Computed values

Ge3SSe3Te2 (space group P3m1), biaxially strained by -3.6% in the (0001) plane by HSE06+D3(BJ) → calculated electronic band gap 0.0 eV
Co2BC3 (space group Fmmm) by r2SCAN meta-GGA (remark: doubtful) → spin polarization around the Fermi energy -58.40 %, highest spin magnetic moment among all atomic sites 1.359 μB